Task: estimate the r2SCAN result for migration of the Co_Ti–Vac_Ti pair in C54 TiSi2 (space group Fddd) (remark: The search reached its limit of time before it had tried every likely hop, so a lower path is likelier than usual).
Answer: migration barrier (along [1 -1 0]) 4.12 eV, top of the highest hop in which the guest moves 3.37 eV and upper bound on the migration barrier (in all three dimensions) 4.15 eV

Q: What does r²SCAN+rVV10 give for a (021) slab of montroydite (HgO) (space group Pnma) (terminated by O over 2 Hg, from the bulk band edges)?
A: The electron affinity is 4.67 eV.

Task: estimate the r2SCAN result for a (0001) slab of Sc6NbO12 (space group R-3) (terminated by 3 O over 3 O and 3 Sc).
Answer: surface energy 0.85 J/m2

Q: What does r²SCAN+rVV10 with HSE06 band edges give for Li on Be's site in Hg2BeTe3 (space group Cmc21) (in the growth that favours it most)?
A: The formation energy with Fermi level in mid gap is 0.17 eV.

Q: What does r²SCAN+U give for Ni5O8 (space group C2/m)?
A: The volume is 9.5 Å³/atom.

Task: estimate the r²SCAN with HSE06 band edges result for Vac_Y in monoclinic YNbO4 (remark: further charges may be stable).
Answer: zero phonon line (electron capture at charge 0) 3.82 eV, relaxation energy (electron capture at charge 0) 1.59 eV, mean phonon energy (electron capture at charge 0) 66 meV, lower bound on the Huang Rhys factor (electron capture at charge 0) 24.1, classical barrier to nonradiative capture (electron capture at charge 0) 0.78 eV and emission peak if radiative (electron capture at charge 0) 2.23 eV

Q: What does HSE06 give for a (110) slab of InAlSb2 (space group I-42d) (terminated by Sb over InAl, from the bulk band edges)?
A: The ionization energy is 5.03 eV.

Q: What does r²SCAN+U give for a (10-11) slab of Ba3CoNb2O9 (space group P-3m1) (terminated by a half layer of CoO2 over BaO)?
A: The mean surface energy is 1.13 J/m² and the mean tensile surface stress averaged over directions is -0.4 N/m.